Task: estimate the MACE-MPA-0 (machine-learned potential) result for ZrTiCu (P4/nmm).
Answer: mean atomic volume 17.4 Å^3/atom

Task: estimate the GGA-PBEsol result for Y<sub>6</sub>MoSb<sub>2</sub> (P-62m).
Answer: mean atomic volume 26.7 Å^3/atom

Task: estimate the GGA-PBEsol result for FeNiGe (P-62m).
Answer: mean atomic volume 12.1 Å^3/atom

Task: estimate the HSE06 hybrid DFT result for Li<sub>3</sub>AcAs<sub>2</sub> (C2/m).
Answer: mean atomic volume 20.3 Å^3/atom